## Ru(CH2CHCHCH2)(CO)3* → Ru(CH2CHCHCH2)(CO)2* + CO* on Ru(0001) with 7.5 CO/nm² preadsorbed, surface cell area 1.59 nm²
harmonic transition-state theory on r2SCAN+rVV10//rev-vdW-DF2 results
remark: the same calculation in rev-vdW-DF2 missed its lab check on clean surfaces' barriers; the saddle has no imaginary mode on a rigid slab; may be too fast, as any rise to the separated fragments isn't counted
log₁₀ of the forward rate constant kf (s⁻¹) at 200 °C: 12.3
log₁₀ of the forward rate constant kf (s⁻¹) at 300 °C: 12.4
log₁₀ of the forward rate constant kf (s⁻¹) at 400 °C: 12.5
log10 γ (reaction probability per gas-phase collision with the surface, no blocking by the layer, 300 °C): 0.0

## the reaction CHCCO* → CHC* + CO* on Rh(100)
harmonic transition-state theory on optB88-vdW//rev-vdW-DF2 results
remark: the same calculation in rev-vdW-DF2 missed its lab check on barriers
log₁₀ of the forward rate constant kf (s⁻¹) at 200 °C: 9.0
log₁₀ of the forward rate constant kf (s⁻¹) at 300 °C: 9.8
log₁₀ of the forward rate constant kf (s⁻¹) at 400 °C: 10.4
lg(k_rev/s⁻¹) at 300 °C, site-normalised, unit coverages: 0.5

## reaction Mo(CH2CHCH2)Cp(CO)2* → Mo(CH2CCH2)Cp(CO)2* + H* on Mo(321)
harmonic transition-state theory on r2SCAN+rVV10//rev-vdW-DF2 results
remark: the same calculation in rev-vdW-DF2 missed its lab check on barriers; an adsorbate's ring lies on the surface, and has nearly left its metal; the barrier may be too low, as DFT didn't follow the whole path; the barrier may be far too high, as the path may not begin at the reactant's lowest pose
log₁₀ of the forward rate constant kf (s⁻¹) at 200 °C: 4.3
log₁₀ of the forward rate constant kf (s⁻¹) at 300 °C: 5.9
log₁₀ of the forward rate constant kf (s⁻¹) at 400 °C: 7.0

## reaction Ir(EtCp)(cod)* + O* → Ir(cod)* + cyclo[C(CH2CH3)(O)CHCHCHCH]* on Ir(100), cod: 1,5-cyclooctadiene
harmonic transition-state theory on r2SCAN+rVV10//rev-vdW-DF2 results
remark: the same calculation in rev-vdW-DF2 missed its lab check on barriers; the path may rise further; only an estimate, as no saddle converged
log10 of the forward rate constant in site⁻¹ s⁻¹ at 200 °C and unit coverages: 8.7
log10 of the forward rate constant in site⁻¹ s⁻¹ at 300 °C and unit coverages: 9.4
log10 of the forward rate constant in site⁻¹ s⁻¹ at 400 °C and unit coverages: 9.9
lg(k_rev/s⁻¹) at 300 °C, site-normalised, unit coverages: -20.7

## surface step Al(Me-amd)(C2H5)* → Al(C2H5)* + Me-amd* on the Al/Ru-terminated RuAl(110) surface, Me-amd: N,N'-dimethylacetamidinate
harmonic transition-state theory on optB88-vdW//rev-vdW-DF2 results
remark: the same calculation in rev-vdW-DF2 missed its lab check on barriers
log₁₀ of the forward rate constant kf (s⁻¹) at 200 °C: 6.6
log₁₀ of the forward rate constant kf (s⁻¹) at 300 °C: 7.4
log₁₀ of the forward rate constant kf (s⁻¹) at 400 °C: 8.0
lg(k_rev/s⁻¹) at 300 °C, site-normalised, unit coverages: 8.5

## CH3NCCH* dissociating to CH2NCCH* + H* on Al/Cu-terminated θ-CuAl2(101)
harmonic transition-state theory on optB88-vdW//rev-vdW-DF2 results
remark: the same calculation in rev-vdW-DF2 missed its lab check on barriers
log₁₀ of the forward rate constant kf (s⁻¹) at 200 °C: 1.9
log₁₀ of the forward rate constant kf (s⁻¹) at 300 °C: 3.8
log₁₀ of the forward rate constant kf (s⁻¹) at 400 °C: 5.2
lg(k_rev/s⁻¹) at 300 °C, site-normalised, unit coverages: 7.7